aluminum nitride (AlN) [P63mc], ordered alloy with Cd substituting for 1 of 8 Al atoms, wurtzite, charge-neutral Al7CdN8 supercell, space group P3m1, (10-10)[-12-10] shear, other stress components relaxed by r2SCAN meta-GGA -> bond distance r_Al–N (bond with the largest elongation, shear strain 17.5%) 1.973 Å, bond distance r_Al–N (bond with the largest elongation, shear strain 21%) 1.985 Å, bond distance r_Al–N (bond with the largest elongation, shear strain 24.5%) 1.998 Å, bond distance r_Al–N (bond with the largest elongation, shear strain 26.2%) 2.006 Å, bond distance r_Al–N (bond with the largest elongation, shear strain 28%) 2.018 Å